Simulation summary

InWO3 in Pm-3m, -0.75% [001] uniaxial strain by DFT-PBE → theoretical electronic band gap 0.00 eV